Computed values

Compound, Symmetry, Theory, Result
ordered RuGa0.75Al0.25, No. 47, DFT (r2SCAN), V/N 13 Å³/atom
Na2SiP2, Ibam, DFT (r2SCAN), energy separation between the two highest valence bands 0.76 eV
YTaPt2Sn2, No. 31, r2SCAN shifted to the HSE06 gap, index of refraction for a-polarized light (589 nm) 5.45; refractive index nb at 589 nm 5.75; nc(589 nm) 5.83
Fe2As3Te, Pm, DFT (r2SCAN), maximum ρλ over the transport axes 120 ×10⁻¹⁶ Ω m²; transport spin polarization Pt 12 %
Y2Cu7Al3, No. 10, DFT (r2SCAN), bandwidth of hyperbolic dispersion 0.00 eV; average interband contribution to Im(ε) in the 800–2500 nm range 37
BaMgAl, Pnma, DFT (r2SCAN), real part of the dielectric constant at a wavelength of 633 nm -2.7; absorptive part ε2 of the complex permittivity for 633 nm light 17
K2Mn(CO3)2, No. 166, r2SCAN+U, magnetic moment per atom 0.0 μB/atom
LaScPt, No. 129, DFT (r2SCAN), mean Bader charge on lanthanum atoms 1.13 e; mean Bader charge on scandium atoms 1.50 e; mean Bader charge on platinum atoms -2.63 e
EuZrS3, Pnma, DFT (r2SCAN), 5d orbital population per Eu atom (occupied states) 1.4; 4f orbital population per Eu atom (occupied states) 6.8; normalized first moment of the occupied Eu 4f projected density of states about the VBM -0.13 eV; 4d orbital population per Zr atom (occupied states) 2.6; 3p orbital population per S atom (occupied states) 4.7; normalized first moment of the occupied S 3p projected density of states about the VBM -3.63 eV
Mg5Au2, No. 15, DFT (r2SCAN), 5d orbital population per Au atom (occupied states) 9.8; centroid of the occupied Au 5d PDOS (EF = 0) -5.30 eV
La6SnGe2Te3, C2/m, r2SCAN+rVV10, Te 5s contribution to N(EF) in states per eV per Te atom 0.00; Te 5p contribution to N(EF) in states per eV per Te atom 0.035
MnF5, Pnma, hybrid DFT (HSE06), computed Eg 2.2 eV